{"formula": "hydroxylated monoclinic ZrO2(001), with 7.5 bridging OH per nm²", "case": "reaction O-H* + Ta(NMe2)5 → O-Ta(NMe2)4* + HNMe2 (first ligand exchange), 1.07 nm² cell", "xc": "rev-vdW-DF2//r2SCAN+rVV10", "remark": "r2SCAN+rVV10 missed its lab check on barriers; the path ends above the lowest product, and the step's own rise may be far lower", "ΔE‡_overall, largest rise from any state to a subsequent one, desorption step included [eV]": 0.85}
{"formula": "As vacancy near the interface of pseudomorphic In0.5Ga0.5As on InP(001)", "case": "0.8 Å deep in In0.5Ga0.5As, measured from interface 1", "xc": "HISS", "remark": "one site in one model; one charge is only metastable; the same calculation in HSE06 missed its lab check", "energy of the -2/-3 transition level relative to the valence-band edge of In0.5Ga0.5As [eV]": 1.42}
{"formula": "a-InGaZnO (In:Ga:Zn = 1:2:1)", "case": "O atom (bonded to 1 In, 1 Ga and 1 Zn; 3.65 Å from the defect) at an O vacancy with one H 3.3 Å away (charge -1; as H on metal; the missing O was bonded to 2 Ga and 1 Zn; the metals nearest to the vacant site are In at 1.5 Å, Ga at 1.8 Å, Zn at 2.1 Å, In at 3.2 Å and Ga at 3.3 Å)", "xc": "DFT (r2SCAN)", "remark": "not checked against measurements; a learned potential made the glass; metals trap two of the electrons, and in HSE06 such forms are almost never as stable as charge +1; without the cell's charged background, about 0.2 eV higher per unit of positive charge; with the core hole its sign may differ", "initial-state ΔBE(O 1s) vs. the O mean in the defect-free film [eV]": -0.85, "initial-state O 1s core-level binding energy shift relative to the same atom in the defect-free structure [eV]": -0.16}
{"formula": "c-In2O3", "case": "substitutional Os on the In site, In site with O coordination number 6 and average bond distance 2.18 Å, supercell moment 3 μB for charge +2, 2 μB for charge +1", "xc": "DD-r2SCAN", "remark": "such values missed their lab check", "Franck–Condon energy E_FC in final charge state +2, from the ground-state geometry of initial charge state +1 [eV]": 0.81, "Huang-Rhys parameter for charge state +2, from the relaxed geometry of charge state +1": 16, "effective vibrational quantum ħΩ at charge +2 along the generalized coordinate Q between charge states +2 and +1 [meV]": 46, "Franck–Condon energy E_FC in final charge state +1, from the ground-state geometry of initial charge state +2 [eV]": 0.78, "Huang-Rhys parameter for charge state +1, from the relaxed geometry of charge state +2": 16, "effective vibrational quantum ħΩ at charge +1 along the generalized coordinate Q between charge states +2 and +1 [meV]": 44}
{"formula": "orthorhombic Hf0.5Zr0.5O2 between W(001) electrodes", "case": "O atom (bonded to 2 Hf at 2.12 to 2.26 Å and 2 Zr at 2.17 to 2.23 Å; 3.6 Å from the defect's centre; 4.1 Å into the orthorhombic Hf0.5Zr0.5O2 from the electrode's outer plane that the polarization points towards) at interstitial H (1.4 Å outside the electrode's outer plane that the polarization points towards) in a stack", "xc": "LAK ΔSCF on r2SCAN geometries", "remark": "atoms' shifts narrowly missed their lab check; one small model of the interface", "ΔE_B(O 1s) relative to the same atom in the defect-free system [eV]": 0.07}
{"formula": "clean 2×1-reconstructed Si(001) surface", "case": "band of the antisymmetric Si-Cl stretch of Cl bonded to Si (one mode per cell) at the reacting site after the step SiCl2(g) → SiCl2* (at neighbouring atoms of two dimers in one row (bare Ge and bare Ge)), A_cell = 2.4 nm²", "xc": "DFT-PBEsol", "remark": "not checked against measurements; the product may have lower forms", "absolute IR intensity A per cell (E-field perpendicular to the surface) [km/mol]": 53}
{"formula": "HfSiO4", "sg": "I41/amd", "case": "P on Si's site next to Y on Hf's site, charge -1, spin 1/2, about C1 symmetry, nucleus: O with 1 P at 1.58 Å, 1 Hf at 2.24 Å and 1 Y at 2.32 Å, 1.58 Å from the atom with the most spin", "xc": "r2SCAN on HSE06 geometries", "remark": "this charge is never the stable one; in a test radical the isotropic part was over 25% off the all-electron value", "a_iso(¹⁷O) [MHz]": -9.19, "¹⁷O anisotropic HFCC A_aniso (A∥ = A_iso + 2A_aniso) [MHz]": -3.18}
{"formula": "Zn-doped anatase TiO2 (1 Zn substituting for Ti and 1 interstitial Zn per 16 formula units)", "case": "lowest-energy atomic arrangement found, Pmm2 after optimization at zero stress, referred to ideal anatase axes a ≤ b", "xc": "r2SCAN+rVV10", "remark": "not checked against measurements; functionals give different space groups; includes local shifts around the defects", "site-averaged Ti polar displacement δ_a [Å]": 0.000, "site-averaged Ti polar displacement δ_b [Å]": 0.000, "average Ti polar off-centering along c [Å]": 0.005}
{"formula": "CaF2", "sg": "Fm-3m", "case": "La on Ca's site next to Na on Ca's site, in its lowest form at each charge", "xc": "DD-r2SCAN", "remark": "not checked against measurements", "V_rel (q = -1, E_F = VBM) [Å3]": 15.4, "trace of the relaxation volume tensor for q = -1, E_F at the CBM [Å3]": 4.1}
{"formula": "zinc-blende GaP", "sg": "F-43m", "case": "Au on Ga's site, in its lowest form at each charge", "xc": "hybrid DFT (HSE06)", "remark": "the spin is unsure; not checked against measurements", "hydrostatic strain-induced shift in formation energy for charge state q = 0 at ΔV/V = -1.5% [meV]": 22, "hydrostatic strain-induced shift in formation energy for charge state q = 0 at ΔV/V = +1.5% [meV]": -22, "ΔE_f at -2% biaxial strain in the (001) plane, lowest-energy defect orientation, q = 0 [meV]": -109, "ΔE_f at +2% biaxial strain in the (001) plane, lowest-energy defect orientation, q = 0 [meV]": -116, "E_form(ε = -1%) − E_form(ε = 0), uniaxial σ ∥ [110], q = 0, lowest-energy orientation [meV]": -14, "E_form(ε = +1%) − E_form(ε = 0), uniaxial σ ∥ [110], q = 0, lowest-energy orientation [meV]": -65}
{"formula": "the reaction Ru(EtCp)2* + O* → Ru(cyclo[C(CH2CH2)CHCHCHCH])(EtCp)* + OH* on Ru(10-11)", "xc": "harmonic transition-state theory on rev-vdW-DF2", "remark": "this method missed its lab check on barriers; an adsorbate's ring lies on the surface, and has nearly left its metal", "log10 k_b (s⁻¹ per site, unit coverages) at 300 °C": -17.5}
{"formula": "cubic diamond (C)", "case": "defect pair of H at an interstitial site and S on a lattice site, charge 0, spin 1/2, about Cs symmetry, nucleus: C with 4 C at 1.53 to 1.56 Å, 3.06 Å from the atom with the most spin, mean of 2 alike", "xc": "hybrid DFT (HSE06)", "¹³C hyperfine tensor eigenvalue with the smallest absolute value [MHz]": 35.7, "principal ¹³C hyperfine coupling constant of intermediate magnitude [MHz]": 36.0, "largest-magnitude principal value of the ¹³C hyperfine tensor [MHz]": 38.2, "part of the ¹³C hyperfine constant a_iso due to core-electron spin polarization [MHz]": 0.47}
{"formula": "lone Mg adatom on stepped Pt(111) at the B step (triangular microfacet)", "xc": "transition-state theory on r2SCAN+rVV10 with PBEsol's prefactor", "remark": "this method missed its lab check on barriers; the slab's magnetism may be an artefact", "terrace hopping rate per path at 25 °C [s⁻¹]": 1e+10, "terrace hopping rate per path at 100 °C [s⁻¹]": 3.3e+10, "terrace hopping rate per path at 250 °C [s⁻¹]": 1.2e+11}
{"formula": "Al(CH3CH(CH2)CH3)2(MeCp) adsorbed on Al-terminated D023-ZrAl3(110)", "xc": "rev-vdW-DF2", "remark": "this method missed its lab check on binding energies", "ΔG_ads (harmonic approximation, 200 °C, 10 Pa) [eV]": 0.18, "ΔG_ads (harmonic approximation, 300 °C, 10 Pa) [eV]": 0.50, "ΔG_ads (harmonic approximation, 400 °C, 10 Pa) [eV]": 0.81}
{"formula": "rhombohedral BaTiO3", "case": "substitutional Pd on the Ba site", "xc": "G0W0@r2SCAN + r2SCAN relaxation energies", "remark": "less sure for a partly filled d or f shell; the host's gap is unsure; a doubtful quasiparticle; not converged with the cell's size; not checked against measurements", "E(2-/-) - E_VBM [eV]": 3.77}
{"formula": "H2O2/NH3-mediated oxidation of the Ge-Ge bond of GeH(OH)2-GeH3 (cluster model for Ge) in water", "case": "stepwise oxidation mechanism, with 3 additional explicit waters, etchant as a preformed complex at 1 M", "xc": "r2SCAN-D4/SMD//B3LYP-D4", "remark": "this method missed its lab check; the change with temperature is unreliable; ωB97M-V's barriers for Ge and SiGe are far above those from measured etch rates", "log10(k_Eyring/s⁻¹) per bond at 80 °C with 1 mol/L pre-associated etchant": 2.9}